{"compound": "the gas-phase protolysis HfCl4 + CH3CH(CH3)OH → Hf(CH3CH(CH3)O)Cl3 + HCl", "method": "r2SCAN-D4//ωB97X-D3(BJ)", "remark": "the same calculation in ωB97M-V missed its lab check on transition metals' reaction enthalpies", "reaction enthalpy at 298 K [kJ/mol]": -8.6}
{"compound": "the gas-phase protolysis Sn(N(CH3)2)4 + HCOOH → Sn(N(CH3)2)3(HCOO) + HN(CH3)2", "method": "ωB97M-V//ωB97X-D3(BJ)", "reaction enthalpy at 298 K [kJ/mol]": -63.6, "Gibbs energy of reaction at 100 °C and 1 bar [kJ/mol]": -69.3, "Gibbs energy of reaction at 200 °C and 1 bar [kJ/mol]": -71.2, "Gibbs energy of reaction at 300 °C and 1 bar [kJ/mol]": -73.1, "Gibbs energy of reaction at 400 °C and 1 bar [kJ/mol]": -75.1}
{"compound": "gas-phase insertion reaction of SiCl2 with RuF5 giving Ru(SiCl2F)F4", "method": "CCSD(T)//ωB97X-D3(BJ)", "remark": "the same calculation in ωB97M-V missed its lab check on transition metals' reaction enthalpies; a species has a lower, rearranged form", "reaction enthalpy at 298 K [kJ/mol]": -442.9}
{"compound": "reaction of ZrCl4 with CH3SH to form Zr(CH3S)Cl3 and HCl in the gas phase", "method": "CCSD(T)//ωB97X-D3(BJ)", "remark": "the same calculation in ωB97M-V missed its lab check on transition metals' reaction enthalpies", "reaction enthalpy at 298 K [kJ/mol]": 56.8}
{"compound": "vapor-phase conversion of CrO2Cl2 and SiH(CH3)3 into CrH(O)2Cl and SiCl(CH3)3 by exchange of ligands", "method": "PW6B95-D3(BJ)//ωB97X-D3(BJ)", "remark": "not checked against measurements; a species has a lower, rearranged form", "reaction enthalpy at 298 K [kJ/mol]": -24.1}
{"compound": "gas-phase protolysis Ni(tmeda)Cl2 + H2O2 → Ni(tmeda)(OOH)Cl + HCl", "system": "tmeda: tetramethylethylenediamine", "method": "r2SCAN-D4//ωB97X-D3(BJ)", "remark": "the same calculation in ωB97M-V missed its lab check on transition metals' reaction enthalpies", "reaction enthalpy at 298 K [kJ/mol]": 62.8}
{"compound": "protonolysis reaction PtF6 + CH3C(O)OH → Pt(CH3C(O)O)F5 + HF in the gas phase", "method": "PW6B95-D3(BJ)//ωB97X-D3(BJ)", "remark": "the same calculation in ωB97M-V missed its lab check on transition metals' reaction enthalpies; strong spin-orbit coupling is left out", "reaction enthalpy at 298 K [kJ/mol]": -99.4}
{"compound": "gas-phase abstraction Ti(N(CH3)2)3Cp + OH → Ti(CH3NCH2)(N(CH3)2)2Cp + H2O", "method": "r2SCAN-D4//ωB97X-D3(BJ)", "remark": "the same calculation in ωB97M-V missed its lab check on transition metals' reaction enthalpies", "reaction enthalpy at 298 K [kJ/mol]": -124.8}
{"compound": "gas-phase reaction Cu(acac) + SiH4 → CuH(SiH3)(acac)", "system": "acac: acetylacetonate", "method": "PW6B95-D3(BJ)//ωB97X-D3(BJ)", "remark": "the same calculation in ωB97M-V missed its lab check on transition metals' reaction enthalpies; a species has a lower, rearranged form; a species is a high-lying triplet, not what would really form", "reaction enthalpy at 298 K [kJ/mol]": 189.9}
{"compound": "the gas-phase ligand exchange RhCl(CO)2 + GeH4 → RhH(CO)2 + GeH3Cl", "method": "PW6B95-D3(BJ)//ωB97X-D3(BJ)", "remark": "not checked against measurements", "reaction enthalpy at 298 K [kJ/mol]": 17.2}
{"compound": "the gas-phase ligand exchange MoO2(acac)2 + SiH2Cl2 → MoO2(acac)Cl + SiH2ClOC(CH3)(CHC(CH3)(O))", "system": "acac: acetylacetonate", "method": "PW6B95-D3(BJ)//ωB97X-D3(BJ)", "remark": "not checked against measurements", "reaction enthalpy at 298 K [kJ/mol]": 23.8}
{"compound": "the gas-phase silylation Pt(CH3)2(cod) + SiH2Cl2 → Pt(SiHCl2)(CH3)(cod) + CH4", "system": "cod: 1,5-cyclooctadiene", "method": "r2SCAN-D4//ωB97X-D3(BJ)", "remark": "not checked against measurements", "reaction enthalpy at 298 K [kJ/mol]": -123.5}
{"compound": "vapor-phase conversion of RuF5 and SiH(CH3)3 into RuHF4 and SiF(CH3)3 by exchange of ligands", "method": "ωB97M-V//ωB97X-D3(BJ)", "remark": "not checked against measurements", "reaction enthalpy at 298 K [kJ/mol]": -249.7, "Gibbs energy of reaction at 100 °C and 1 bar [kJ/mol]": -250.8, "Gibbs energy of reaction at 200 °C and 1 bar [kJ/mol]": -251.0, "Gibbs energy of reaction at 300 °C and 1 bar [kJ/mol]": -251.2, "Gibbs energy of reaction at 400 °C and 1 bar [kJ/mol]": -251.4}
{"compound": "vapor-phase conversion of BBr(CH2CH3)2 and Zn(C2H5)2 into B(CH2CH3)3 and Zn(C2H5)Br by exchange of ligands", "method": "r2SCAN-D4//ωB97X-D3(BJ)", "remark": "not checked against measurements", "reaction enthalpy at 298 K [kJ/mol]": -94.0}
{"compound": "O-atom transfer RhH(PF3)3(g) + N2O(g) → RhH(O)(PF3)3(g) + N2(g)", "method": "PBE0-D3(BJ)//ωB97X-D3(BJ)", "remark": "the same calculation in ωB97M-V missed its lab check on transition metals' reaction enthalpies; a species has a lower, rearranged form; a species is a high-lying triplet, not what would really form", "reaction enthalpy at 298 K [kJ/mol]": 30.1}
{"compound": "oxidative addition reaction Pt(PF3)3 + CH3CH2I → Pt(C2H5)I(PF3)3 in the gas phase", "method": "PBE0-D3(BJ)//ωB97X-D3(BJ)", "remark": "the same calculation in ωB97M-V missed its lab check on transition metals' reaction enthalpies; the path may end in a higher isomer of the product", "reaction enthalpy at 298 K [kJ/mol]": -50.7}
{"compound": "gas-phase abstraction reaction between Pt(acac)2 and CH3 producing Pt(CH3C(O)CHC(CH2)O)(acac) plus CH4", "system": "acac: acetylacetonate", "method": "ωB97M-V//ωB97X-D3(BJ)", "remark": "this method missed its lab check on transition metals' reaction enthalpies", "reaction enthalpy at 298 K [kJ/mol]": -43.4, "Gibbs energy of reaction at 100 °C and 1 bar [kJ/mol]": -43.3, "Gibbs energy of reaction at 200 °C and 1 bar [kJ/mol]": -43.3, "Gibbs energy of reaction at 300 °C and 1 bar [kJ/mol]": -43.4, "Gibbs energy of reaction at 400 °C and 1 bar [kJ/mol]": -43.4}
{"compound": "the gas-phase protolysis WF4I2 + HI → WF3I3 + HF", "method": "PW6B95-D3(BJ)//ωB97X-D3(BJ)", "remark": "the same calculation in ωB97M-V missed its lab check on transition metals' reaction enthalpies", "reaction enthalpy at 298 K [kJ/mol]": 39.9}
{"compound": "the gas-phase silylation SiH2I2 + SiH2Cl2 → SiH2ISiHCl2 + HI", "method": "PW6B95-D3(BJ)//ωB97X-D3(BJ)", "remark": "not checked against measurements", "reaction enthalpy at 298 K [kJ/mol]": 73.9}
{"compound": "gas-phase insertion Pt(CH3)2(cod) + SiHCl → Pt(SiHClCH3)(CH3)(cod)", "system": "cod: 1,5-cyclooctadiene", "method": "r2SCAN-D4//ωB97X-D3(BJ)", "remark": "the same calculation in ωB97M-V missed its lab check on transition metals' reaction enthalpies", "reaction enthalpy at 298 K [kJ/mol]": -316.2}
{"compound": "gas-phase silylation Ni(acac)2 + SiH2Cl2 = Ni(SiHCl2)(acac) + Hacac", "system": "Hacac: acetylacetone (enol), acac: acetylacetonate", "method": "ωB97M-V//ωB97X-D3(BJ)", "remark": "not checked against measurements; a ground state's spin is unsure; an atom bridges the metal and another atom in the product", "reaction enthalpy at 298 K [kJ/mol]": 136.5, "Gibbs energy of reaction at 100 °C and 1 bar [kJ/mol]": 136.1, "Gibbs energy of reaction at 200 °C and 1 bar [kJ/mol]": 135.9, "Gibbs energy of reaction at 300 °C and 1 bar [kJ/mol]": 135.6, "Gibbs energy of reaction at 400 °C and 1 bar [kJ/mol]": 135.4}
{"compound": "the gas-phase ligand exchange Ti(N(CH3)2)3Cp + AlH3 → TiH(N(CH3)2)3 + AlH2Cp", "method": "r2SCAN-D4//ωB97X-D3(BJ)", "remark": "not checked against measurements", "reaction enthalpy at 298 K [kJ/mol]": 57.5}
{"compound": "oxidative addition reaction Rh(CH2CHCH2)(CO)2 + H2S → RhH(CH2CHCH2)(SH)(CO)2 in the gas phase", "method": "CCSD(T)//ωB97X-D3(BJ)", "remark": "the same calculation in ωB97M-V missed its lab check on transition metals' reaction enthalpies; a species has a lower, rearranged form; the path may end in a higher isomer of the product", "reaction enthalpy at 298 K [kJ/mol]": 10.3}
{"compound": "ligand-exchange reaction MoCl5 + Al(N(CH3)2)3 → Mo(N(CH3)2)Cl4 + Al(N(CH3)2)2Cl in the gas phase", "method": "r2SCAN-D4//ωB97X-D3(BJ)", "remark": "not checked against measurements", "reaction enthalpy at 298 K [kJ/mol]": -120.0}
{"compound": "the gas-phase protolysis HfI4 + (CH3)3CNH2 → Hf((CH3)3CNH)I3 + HI", "method": "PW6B95-D3(BJ)//ωB97X-D3(BJ)", "remark": "the same calculation in ωB97M-V missed its lab check on transition metals' reaction enthalpies", "reaction enthalpy at 298 K [kJ/mol]": 47.3}
{"compound": "the gas-phase silylation Co(acac)2 + Si2H6 → Co(SiH3)(acac) + SiH3OC(CH3)(CHC(CH3)(O))", "system": "acac: acetylacetonate", "method": "ωB97M-V//ωB97X-D3(BJ)", "remark": "not checked against measurements", "reaction enthalpy at 298 K [kJ/mol]": 126.8, "Gibbs energy of reaction at 100 °C and 1 bar [kJ/mol]": 111.4, "Gibbs energy of reaction at 200 °C and 1 bar [kJ/mol]": 107.6, "Gibbs energy of reaction at 300 °C and 1 bar [kJ/mol]": 103.9, "Gibbs energy of reaction at 400 °C and 1 bar [kJ/mol]": 100.3}
{"compound": "the gas-phase ligand exchange TaH3I2 + AlH3 → TaH4I + AlH2I", "method": "PBE0-D3(BJ)//ωB97X-D3(BJ)", "remark": "not checked against measurements", "reaction enthalpy at 298 K [kJ/mol]": 41.8}
{"compound": "the gas-phase protolysis Hf(N(CH3)2)3Cp + HCOOH → Hf(N(CH3)2)2(HCOO)Cp + HN(CH3)2", "method": "ωB97M-V//ωB97X-D3(BJ)", "remark": "this method missed its lab check on transition metals' reaction enthalpies", "reaction enthalpy at 298 K [kJ/mol]": -106.8, "Gibbs energy of reaction at 100 °C and 1 bar [kJ/mol]": -102.1, "Gibbs energy of reaction at 200 °C and 1 bar [kJ/mol]": -101.4, "Gibbs energy of reaction at 300 °C and 1 bar [kJ/mol]": -100.7, "Gibbs energy of reaction at 400 °C and 1 bar [kJ/mol]": -100.0}
{"compound": "reaction of Ir(OH)2F4 with H2O to form Ir(OH)3F3 and HF in the gas phase", "method": "PBE0-D3(BJ)//ωB97X-D3(BJ)", "remark": "the same calculation in ωB97M-V missed its lab check on transition metals' reaction enthalpies; strong spin-orbit coupling is left out", "reaction enthalpy at 298 K [kJ/mol]": -24.4}
{"compound": "gas-phase oxygen transfer Ir(acac)(cod) + N2O → IrO(acac)(cod) + N2", "system": "acac: acetylacetonate, cod: 1,5-cyclooctadiene", "method": "r2SCAN-D4//ωB97X-D3(BJ)", "remark": "the same calculation in ωB97M-V missed its lab check on transition metals' reaction enthalpies; strong spin-orbit coupling is left out", "reaction enthalpy at 298 K [kJ/mol]": -22.3}
{"compound": "reaction of SiHF2N(CH3)2 with HF to form SiF3N(CH3)2 and H2 in the gas phase", "method": "CCSD(T)//ωB97X-D3(BJ)", "reaction enthalpy at 298 K [kJ/mol]": -143.5}
{"compound": "gas-phase abstraction Ru(dmbd)(CO)3 + F → Ru(CH3C(CH2)C(CH2)CH2)(CO)3 + HF", "system": "dmbd: 2,3-dimethylbutadiene", "method": "PBE0-D3(BJ)//ωB97X-D3(BJ)", "remark": "the same calculation in ωB97M-V missed its lab check on transition metals' reaction enthalpies", "reaction enthalpy at 298 K [kJ/mol]": -173.2}